Simulation summary

crystal & theory & remark & result \\
\hline
Bi(0001) deposited on Nb₂C(011̄1) (anti-CdI2 structure) & r2SCAN+rVV10 & - & work of separation 1.59 J/m²; work of adhesion (at most twice the metal's surface energy) 0.62 J/m²; contact angle 0 degrees; spacing 2.20 Å \\
PbFI/MoSTe van der Waals heterostructure & HSE06 with r2SCAN's spin-orbit shift & - & computed lower sheet's gap 1.490 eV; computed upper sheet's gap 2.774 eV \\
VN/Ge(110) interface & r2SCAN with HSE06 band edges & this method failed its lab check & electron barrier 0.76 eV; hole barrier -0.11 eV \\
Ni(001) deposited on Ti-ended CaTiO₃(010) (orthorhombic perovskite structure) & r2SCAN+rVV10 & this method failed a lab check: a work of adhesion's change between two substrates & work of separation 1.90 J/m²; work of adhesion (at most twice the metal's surface energy) 1.90 J/m²; contact angle 110 degrees \\
monolayer Bi₂Se₃ on a VTe₂ electrode & r2SCAN+rVV10 & - & unrelaxed work of separation 0.257 J/m²; spacing 3.53 Å; work function of the contact 4.818 eV; change of vacuum level on adding the sheet 0.150 eV \\
In₀.₃₁₂₅Al₀.₆₈₇₅As₀.₉₃₇₅Sb₀.₀₆₂₅/AlAs₁₋ₓSbₓ (x = 0.375) heterojunction on GaAs₀.₈₇₅Sb₀.₁₂₅(001) & HSE06 + SOC & - & electron barrier from the first layer into the second -0.121 eV; hole barrier from the first layer into the second -0.244 eV; computed first layer's gap 1.712 eV; computed second layer's gap 1.347 eV \\
Fd-3m LiGa(100) on Pnma CaSc2O4(001) & r2SCAN+rVV10 with HSE06 band edges & this method failed a lab check: a barrier's change between two metals on one substrate & electron barrier 1.49 eV; hole barrier 3.70 eV \\
LiPb(112̄0) [R3̄m]/MgMoO₄(010) [C2/m] contact & r2SCAN+rVV10 with HSE06 band edges & this method failed a lab check: a barrier's change between two metals on one substrate & electron barrier 0.67 eV; hole barrier 4.45 eV \\